Simulation summary

| Formula | Space group | Case | Functional | E_vac − EF [eV] |
|---|---|---|---|---|
| Co4 Ga3 V1 (100) | I4/mmm, tetragonal | film 8.0 angstroms in thickness | DFT-PBEsol | 4.88 |
| Nb4InC2Bi | P-6m2 | (11-20) surface, 6.5 Å film | hybrid DFT (HSE06) | 3.81 |